According to DFT (r2SCAN), the (11-20) facet of rhombohedral LaAuO (R-3m, no. 166) (thickness t = 8.1 Å) has an E_surf of 0.74 J m⁻².

At the PET-OMat-S (machine-learned potential) level, the (110) facet of tetragonal Mo2Pd3 (I4/mmm, no. 139) (thickness t = 7.7 Å) shows an E_surf of 2.03 J m⁻².

At the BEEF-vdW level, the (100) facet of tetragonal Au2CuIn (I4/mmm, no. 139) (thickness t = 8.3 Å) shows a vacuum work function of 4.53 eV.

According to PBEsol+U, monoclinic SrVSi2O7 (P2_1/m, no. 11) has a largest on-site spin moment of 1.044 μ_B.

At the DFT-PBEsol level, the (010) facet of monoclinic TiNiAl6 (C2/m, no. 12) (thickness t = 3.9 Å) shows a net magnetic moment μ of 0.14 μB/atom.

At the hybrid DFT (HSE06) level, BaAgInP2 (C2/m) shows an a-axis lattice constant of 13.39 angstrom, a lattice parameter b of 4.331 angstrom, a length of lattice vector c of 9.298 angstrom, a D_calc of 5.263 g/cm^3, an average nearest-neighbor distance of 2.682 angstrom and a lattice parameter β (conventional cell) of 98.95 degrees.

According to DFT-PBEsol, the (110) surface of CoPt2Ni (P4/mmm) (5.7 Å film) has a net magnetic moment μ of 0.85 μB/atom.

According to r2SCAN+rVV10, a neutral O vacancy defect (VO) in rhombohedral TlCrC2O6 (R-3, no. 148) (30-atom host supercell, chemical potentials taken from the elemental phases) has an energy of formation of 4.57 eV.